CdCu2GeSe2S2 [Fmm2], substitutional neodymium impurity at the cadmium site (NdCd) by r²SCAN with HSE06 band edges (remark: 4f levels left out) → (+/0) thermodynamic transition level above the valence band edge 1.21 eV, (+/0) thermodynamic transition level below the conduction band edge 0.01 eV
(0001)-oriented Zn6PtCa2 surface [P-3m1], terminated by 3 Zn over Ca by r2SCAN → tensile surface stress τ averaged over in-plane directions 1.6 N/m
Bi3Mg3La [R-3], substitutional tellurium impurity at the bismuth site (TeBi) by r²SCAN+rVV10 with HSE06 band edges (remark: further charges may be stable) → (+/0) thermodynamic transition level above the valence band edge 1.02 eV, (+/0) thermodynamic transition level below the conduction band edge 0.02 eV
(001)-oriented AgYSe2 surface [P212121], terminated by Se over YAg, Se and Se by r2SCAN → tensile surface stress τ averaged over in-plane directions 0.3 N/m
(10-1)-oriented TeO2 surface [P-1], terminated by O over Te, from the bulk band edges by HSE06 → electron affinity 2.73 eV
K2CuF4 [Cmce], (100) surface, ending in F over K by r2SCAN → occupied surface-state level above the bulk VBM 0.10 eV, tensile surface stress τ averaged over in-plane directions 0.4 N/m
BaLa2ZnS5 [I4/mcm], Zr on La's site by r²SCAN with HSE06 band edges (remark: further charges may be stable) → (+/0) thermodynamic transition level above the valence band edge 1.65 eV, (+/0) thermodynamic transition level below the conduction band edge 0.68 eV
AlIn2Sb3 [I-4m2] by r²SCAN+rVV10 with HSE06 band edges → p-type pinning level above the valence band edge -0.70 eV, depth of the n-type pinning level below EC -0.30 eV
Sc6TeO12 [R-3], electron self-trapping by r2SCAN → polaron self-trapping energy 1.17 eV, energy level below the conduction band minimum 2.59 eV, lattice distortion energy 1.42 eV
AlxHf1−xB2 (x = 0.5) [P6/mmm], random mixed crystal by r2SCAN → mixing enthalpy ΔH_mix 79.4 meV/atom, Ω (regular solution model) 0.953 eV per shared site, crystal density 7.42 g cm⁻³, departure of the cell volume from Vegard's law (positive if larger) 1.5 %
O3-RhNaO2, rhodium antisite on the sodium site (RhNa) by HSE06 → (+/0) thermodynamic transition level above the valence band edge 1.08 eV, (+/0) thermodynamic transition level below the conduction band edge 2.14 eV
BaGe4O9 [P321], oxygen vacancy defect (VO), 6g site at (0.25, 0.51, 0.33) by DD-RSH-CAM (remark: further charges may be stable) → (2+/0) thermodynamic transition level above the valence band edge 4.43 eV, (2+/0) thermodynamic transition level below the conduction band edge 2.84 eV